[r2SCAN+rVV10] low-cristobalite SiO2(101) with 4.9 single silanol groups per square nanometre, reaction O-Co(iPr-amd)* + N2H4 → O-Co(NHNH2)* + HiPr-amd (co-reactant's ligand exchange; following O-H* + Co(iPr-amd)2 → O-Co(iPr-amd)* + HiPr-amd; the grafted Co is bonded to one O and one OH of the surface; iPr-amd = N,N'-diisopropylacetamidinato), periodic surface cell, 1.63 nm² (remark: the reference surface isn't in its lowest form; the reference surface relaxed to a lower form): R(H-N) in the transition-state geometry, new bond = 1.31 Å, R(Co-N) in the transition-state geometry, new bond = 1.99 Å, TS bond length of the N–H bond that is cleaved = 1.29 Å, R(Co-N) in the transition-state geometry, shorter of the two bonds broken = 1.96 Å, transition-state interatomic distance of the Co–N bond broken in the reaction, larger of two values = 2.81 Å, lower bound on ν‡ (imaginary mode, absolute value) = 1068 cm⁻¹
[r2SCAN+rVV10] clean (110) surface of RuO2, reaction NH3 → NH2* + H* (dissociative adsorption), periodic surface cell, 1.18 nm² (remark: r2SCAN+rVV10's magnetism here may be an artefact): TS bond length of the H–N bond that is cleaved = 1.45 Å, lower bound on ν‡ (imaginary mode, absolute value) = 537 cm⁻¹
[r2SCAN+rVV10] adsorbate-free Ta(110), reaction N2H4 → NHNH2* + H* (dissociative adsorption), periodic surface cell, 1.23 nm²: TS bond length of the H–N bond that is cleaved = 1.24 Å, lower bound on ν‡ (imaginary mode, absolute value) = 1034 cm⁻¹